Relaxed structures from a DFT study of a Si dangling bond (backed by three Si) near the interface of Al2O3 on Si(001)

They can include metastable forms and reference structures, such as a clean host or a free molecule. Learned potentials proposed many of the starting structures, and made any amorphous part.

A reaction's end (Al54H5O93Si104, charge -1), relaxed in HSE06:
256
Lattice="10.8885 0 0 0 10.8885 0 0.0498 0.3116 31.9149" pbc="T T T"
O 9.787 1.71 0.008
O 1.456 4.231 0.079
O 4.035 7.077 0.137
Si 7.841 8.652 0.336
Si 0.245 5.289 0.546
Si 6.092 10.334 0.465
Si 8.383 2.572 0.575
Si 5.146 5.939 0.555
Si 10.69 0.427 0.719
Si 2.567 3.183 0.741
Si 3.055 8.244 0.743
Si 6.867 1.296 1.826
Si 1.383 6.962 1.829
Si 6.852 7.063 1.8
Si 9.404 9.653 1.825
Si 9.559 4.178 1.895
Si 1.43 1.545 1.994
Si 4.129 4.347 1.993
Si 4.348 9.687 1.987
Si 5.537 2.828 3.142
Si 8.185 5.625 3.145
Si 0.006 8.343 3.145
Si 2.861 0.146 3.234
Si 8.223 0.127 3.332
Si 0.005 2.865 3.338
Si 2.72 5.661 3.32
Si 5.555 8.264 3.362
Si 6.861 4.229 4.531
Si 9.56 6.969 4.548
Si 1.411 9.676 4.535
Si 4.168 1.541 4.593
Si 1.389 4.255 4.648
Si 9.556 1.504 4.682
Si 4.111 6.976 4.674
Si 6.886 9.649 4.693
Si 5.496 5.569 5.94
Si 0.076 0.135 5.953
Si 5.501 0.163 5.982
Si 2.781 2.879 5.961
Si 8.195 2.907 5.973
Si 0.023 5.629 5.965
Si 2.742 8.347 5.974
Si 8.251 8.293 6.003
Si 1.419 1.505 7.323
Si 6.855 1.531 7.346
Si 4.141 4.236 7.318
Si 9.564 4.258 7.333
Si 6.853 6.93 7.326
Si 1.399 6.978 7.337
Si 4.115 9.693 7.332
Si 9.614 9.677 7.332
Si 2.763 0.15 8.702
Si 8.245 0.157 8.678
Si 0.041 2.873 8.673
Si 5.484 2.892 8.692
Si 2.784 5.602 8.67
Si 8.214 5.601 8.707
Si 0.06 8.337 8.707
Si 5.49 8.315 8.672
Si 4.128 1.52 10.031
Si 1.412 4.239 10.018
Si 9.573 6.992 10.045
Si 6.875 9.677 10.024
Si 9.581 1.516 10.076
Si 6.856 4.238 10.06
Si 4.144 6.95 10.056
Si 1.404 9.686 10.087
Si 5.533 0.186 11.353
Si 2.752 2.859 11.378
Si 8.187 2.866 11.429
Si 0.055 5.623 11.357
Si 5.543 5.622 11.431
Si 2.772 8.303 11.412
Si 8.218 8.331 11.428
Si 0.04 0.151 11.466
Si 4.169 4.188 12.685
Si 9.551 4.3 12.696
Si 4.195 9.696 12.664
Si 1.412 1.53 12.805
Si 6.839 1.493 12.826
Si 1.391 6.941 12.772
Si 6.912 6.975 12.845
Si 9.529 9.692 12.841
Si 10.848 2.95 14.05
Si 2.83 5.529 14.001
Si 5.537 8.43 14.095
Si 2.869 11.003 14.052
Si 5.459 2.873 14.156
Si 8.286 5.581 14.215
Si 10.887 8.285 14.154
Si 8.159 0.158 14.264
Si 4.163 6.976 15.257
Si 1.446 4.201 15.354
Si 1.453 9.679 15.351
Si 9.506 1.665 15.513
Si 6.844 4.204 15.524
Si 4.109 1.487 15.551
Si 9.607 6.953 15.674
Si 6.777 9.695 15.706
Si 0.478 0.615 16.389
Si 2.162 2.296 16.558
Si 5.709 5.912 16.636
Si 2.682 8.141 16.607
Si 0.524 5.814 16.75
Si 7.962 2.735 17.038
Si 7.984 8.114 17.018
Si 5.604 0.445 17.084
O 1.576 7.026 17.14
O 6.861 6.924 17.273
O 6.975 1.39 17.504
H 0.172 0.325 17.82
H 4.935 5.359 17.764
O 3.589 8.715 17.8
O 2.176 2.366 18.222
O 0.443 5.055 18.201
O 8.525 8.763 18.389
O 8.288 3.353 18.469
O 5.201 0.389 18.72
Al 1.057 3.635 19.247
Al 1.608 0.862 19.281
O 1.482 10.041 19.293
Al 7.027 0.893 19.405
Al 3.728 8.268 19.457
O 8.783 0.61 19.607
O 2.491 4.673 19.613
O 5.426 7.61 19.624
O 0.341 2.058 19.681
O 5.399 4.709 19.831
Al 1.153 6.052 19.754
O 7.914 5.613 19.869
Al 8.644 9.633 19.932
O 2.24 7.481 19.999
Al 7.642 3.775 20.145
Al 6.253 6.152 20.063
O 10.686 7.209 20.1
O 6.583 2.303 20.309
O 6.908 10.164 20.301
Al 4.444 0.222 20.405
Al 0.852 8.787 20.363
O 2.898 1.063 20.496
Al 9.834 1.599 20.631
Al 3.897 4.431 20.591
O 0.261 4.683 20.567
Al 9.119 6.63 20.713
O 4.285 9.415 20.683
O 10.162 9.623 20.814
Al 6.022 8.726 20.969
O 8.074 8.106 21.089
O 9.07 3.127 21.158
O 4.135 3.033 21.633
O 6.113 6.605 21.807
O 5.239 0.733 21.911
O 10.62 0.926 22.039
O 3.412 5.498 22.018
Al 2.808 1.911 22.055
Al 5.856 2.501 22.066
O 6.934 4.054 22.055
Al 10.447 4.435 22.148
O 1.371 9.204 22.12
O 9.089 5.685 22.235
O 1.527 3.125 22.365
Al 10.635 10.031 22.524
O 6.215 9.142 22.734
Al 4.659 6.464 22.771
O 7.37 1.67 22.903
Al 8.204 8.441 22.898
Al 6.669 10.934 22.91
Al 8.331 3.12 22.967
Al 2.177 4.642 22.984
O 0.725 5.605 23.056
Al 7.225 5.571 23.11
O 9.994 8.296 23.188
O 8.354 10.217 23.242
O 2.173 0.897 23.328
O 3.982 7.965 23.262
O 10.076 3.162 23.433
Al 2.426 8.769 23.417
Al 0.43 1.797 23.513
O 5.297 2.727 23.966
O 5.489 5.557 23.997
Al 10.906 6.986 23.959
O 7.65 7.147 23.965
O 10.741 10.824 24.241
O 7.966 4.345 24.306
Al 4.978 9.182 24.281
O 2.995 4.119 24.428
O 5.734 10.831 24.495
O 1.467 7.842 24.581
Al 4.751 4.193 24.716
O 3.208 9.771 24.704
Al 9.126 10.492 24.837
Al 2.154 0.447 25.091
Al 5.083 1.425 25.096
O 1.054 2.056 25.287
O 10.258 6.14 25.361
Al 8.874 5.052 25.604
O 5.699 8.285 25.645
O 3.454 1.575 25.698
Al 7.391 7.676 25.661
O 8.529 9.058 25.682
Al 2.324 3.16 25.864
O 8.547 0.624 26.169
Al 1.994 8.427 26.215
O 7.721 6.087 26.443
O 1.45 10.215 26.442
O 4.486 4.337 26.488
O 1.851 4.91 26.542
O 5.882 2.036 26.56
O 9.869 4.205 26.817
O 3.466 7.426 26.764
Al 0.28 5.731 26.927
Al 3.387 5.693 27.076
Al 7.353 1.373 27.177
O 0.794 7.508 27.181
Al 5.186 8.1 27.424
Al 8.215 9.75 27.352
O 2.737 2.892 27.739
Al 4.732 2.864 27.693
O 7.258 8.268 27.651
Al 0.424 10.841 27.771
O 9.93 9.714 27.915
Al 9.685 2.961 28.011
O 7.972 2.627 28.196
Al 7.623 6.576 28.176
O 7.019 10.87 28.168
O 10.639 1.509 28.338
O 5.661 6.535 28.266
O 4.686 9.414 28.379
O 9.451 6.861 28.512
Al 10.627 8.131 28.472
O 0.527 5.209 28.678
O 4.432 1.351 28.766
Al 1.915 4.184 28.894
O 3.326 5.268 28.851
O 1.814 10.941 28.948
Al 2.706 1.544 28.96
O 5.615 3.777 28.964
Al 5.448 10.739 29.135
O 7.976 5.211 29.289
Al 5.012 5.4 29.436
Al 7.297 3.63 29.551
Al 9.827 5.396 29.628
O 9.921 3.502 29.687
O 0.567 8.628 29.838
O 1.657 2.691 29.902
H 8.525 0.539 30.113
Al 10.86 2.068 30.219
Al 1.41 9.951 30.401
H 8.755 10.785 30.418
O 5.683 10.927 30.843
O 5.53 5.56 31.047
O 0.432 0.446 31.068
O 7.573 3.162 31.167
O 10.337 5.994 31.162
O 2.616 9.577 31.514
H 3.412 2.859 31.569
